Computed values

formula, symmetry, system, functional, result
CaAuSn, Imm2, -, r2SCAN, crystal density 8.20 g/cm3; energy relative to competing phases 7 meV/atom; atomisation energy per atom 3.72 eV atom⁻¹; total DOS at the Fermi energy 0.33 per eV per atom
Na6U2Mo4O21, P-1, -, HSE06, calculated direct gap Eg^dir 4.09 eV
Sr6Pt, Pnma, -, r2SCAN, formation enthalpy -0.35 eV atom⁻¹
Sc2BiSe, P63/mmc, -, r2SCAN, atomic volume 23.6 Å³/atom
Bi2ZnO4, P4/ncc, (001) facet, r2SCAN, γ_surf 0.40 J/m^2
low-pressure magnesium boron nitride, -, interstitial Cu atom (Cu_i), r2SCAN, excess volume of the cell with one added Cu atom over the pristine cell 11.9 Å³; change in total magnetic moment of the cell on adding one Cu atom 0.00 Bohr magnetons
Pr2MgSi2, P4/mbm, (201) facet, r2SCAN, γ_surf 1.14 J/m^2
TiMo2C2, C2/c, (131) facet, r2SCAN+rVV10, γ_surf 2.31 J/m^2